Computed values

At the RPBE//r²SCAN+rVV10 level, the etch step (*O)2SiF2 + Cl(g) → (*O)SiClF2 + *O• (Cl• breaking the Si-O back bond, from the Si side) on α-quartz SiO₂ (0001), 9.7 F/nm² (1.44 nm² cell) (remark: not checked against measurements; without the halogen atom's spin-orbit coupling) shows an E_ads before reaction (negative = bound) of 0.09 eV and an E(product) − E(separated reactants) of 1.21 eV.
According to rev-vdW-DF2//r²SCAN+rVV10, the ligand transfer F* + SiH2Cl2 → Cl* + SiH2FCl, which hands Cl to a top Al atom (originally bonded to 3 O and 3 F) on fluorinated alpha-Al₂O₃(0001), 15.3 F/nm² (1.37 nm² cell) (remark: not checked against measurements) has an E_ads before reaction (negative = bound) of -0.24 eV and a reaction energy ΔE = E(separated products) − E(separated reactants), lowest-energy surface structure found of 0.68 eV.
According to HSE06-D3(BJ)//r²SCAN+rVV10 with a CCSD(T) cluster correction, the etch step FNO(g) → F (held as an anion, near the surface but with no covalent bond to it) + NO (near the surface, with no covalent bond to it), with none of the surface's bonds parted, where the NO is held as a cation (the first reaction of FNO near the Si-Si back bond of (*Si)2(*SiCl)SiCl) on (2×1) Si(100) with one chlorine atom chemisorbed on each atom of the surface dimers (1.18 nm² cell) (remark: not checked against measurements) has an adsorption energy E_ads before reaction (negative = exothermic) of -0.04 eV and an E(product) − E(separated reactants) of -0.03 eV.
According to RPBE//r²SCAN+rVV10, the etch step (*Si)2(*SiCl)GeCl + HCl(g) → (*Si)(*SiCl)GeCl2 + *SiH (HCl breaking the Ge-Si back bond) on Si₀.₅Ge₀.₅(100)-2×1 with one Cl saturating the dangling bond of each dimer atom (at the Ge that starts bonded to Cl at 2.16, Si at 2.40, Si at 2.41 and Si at 2.46 Å, whose 2.41 Å bond breaks, 1.22 nm² cell) (remark: not checked against measurements; one random arrangement of the alloy) has an adsorption energy E_ads before reaction (negative = exothermic) of 0.07 eV and an E(product) − E(separated reactants) of 1.02 eV.
According to RPBE//r²SCAN+rVV10, the ligand transfer F* + SiBr4 → Br* + SiFBr3, which hands Br to a top Hf atom (originally bonded to 6 F) on amorphous-state HfF₄ (1.39 nm² cell) (remark: not checked against measurements; one site of one small amorphous model) has an E_ads before reaction (negative = bound) of 0.72 eV, a ΔE_rxn (separated reactants → separated products) of -0.08 eV, a ΔE_rxn (separated reactants → adsorbed products, before desorption) of 0.68 eV and a desorption energy (E_des) of the gas-phase product of -0.75 eV.
According to rev-vdW-DF2//r²SCAN+rVV10, the reaction SiH2Br2(g) → SiH2Br* + Br* (dissociative adsorption; the two halves go to facing atoms of two dimer rows) at whichever two nearby dimer atoms give the lowest path (bare Ge and bare Ge) on unpassivated, adsorbate-free Ge(001) surface, 2×1 (2.56 nm² cell) (remark: not checked against measurements) has an E_ads before reaction (negative = bound) of -0.49 eV, an energy of the product relative to the separated reactants of -1.30 eV and an energy of the product at the best site found, relative to the separated reactants of -1.40 eV.
At the RPBE//r²SCAN+rVV10 level, the reaction O-W(NtBu)2(NMe2)* + H2O → O-W(NtBu)2(OH)* + HNMe2 (co-reactant's ligand exchange; following O-H* + W(NtBu)2(NMe2)2 → O-W(NtBu)2(NMe2)* + HNMe2; the grafted W is bonded to two O of the surface) on hydroxylated monoclinic-phase HfO₂ (-111), OH site density 2.3 per nm² terminal plus 2.3 per nm² bridging (1.31 nm² cell) (remark: not checked against measurements) shows an E_ads before reaction (negative = bound) of -0.55 eV, a ΔE_rxn from the separated reactants to the separated products of -1.17 eV, a reaction energy for the lowest-energy site found, between separated reactants and separated products of -1.29 eV, a ΔE_rxn from the separated reactants to the adsorbed products, prior to desorption of -0.46 eV and an E_des of the gaseous product of -0.71 eV.
According to rev-vdW-DF2//r²SCAN+rVV10, the ligand transfer F* + Si(CH3)4 → CH3* + SiF(CH3)3, which hands CH3 to a top Ga atom (originally bonded to 3 N and 3 F) on GaN(0001) with 3 F per 4 outermost Ga atoms (1.40 nm² cell) (remark: not checked against measurements; the polar slab has an unscreened field) has an E_ads before reaction (negative = bound) of -0.76 eV and a ΔE_rxn (separated reactants → adsorbed products, before desorption) of -1.33 eV.